DSH gives C9H5N in P-1 (remark: doubtful: the k-mesh, or the interpolation on it, may be too coarse) a calculated smallest direct gap of 5.046 eV.
DD-PBE0 gives C<sub>18</sub>H<sub>8</sub>N<sub>4</sub>O<sub>2</sub> in C2/m (-1% [100] uniaxial strain) a calculated smallest direct gap of 3.667 eV.
N12-SX predicts that CdI2-type S<sub>2</sub>Si in P-3m1 has a calculated smallest direct gap of 3.006 eV.
HSE gives BrNiSe in C2/m a calculated smallest direct gap of 0.799 eV.